{"formula": "lithium iron titanium oxide (LiFeTiO4)", "sg": "Imma, orthorhombic", "experimental value": "LiFeTiO4 (spinel, Fd-3m): saturation moment per atom 0.011 μB (not the sample quenched from 1000 C)", "xc": "r2SCAN+U", "total magnetic moment per atom [μB per atom]": 0.00}
{"formula": "yavapaiite-type BaMoO8P2", "xc": "hybrid DFT (HSE06)", "total magnetic moment per atom [μB per atom]": 0.00}
{"formula": "Ga5P3Te3", "sg": "Pmm2, orthorhombic", "xc": "r2SCAN+rVV10", "total magnetic moment per atom [μB per atom]": 0.00}
{"formula": "CaTi3Bi4 intermetallic", "sg": "P-3m1, trigonal", "xc": "DFT (r2SCAN)", "remark": "the magnetic order is undecided", "total magnetic moment per atom [μB per atom]": 0.41}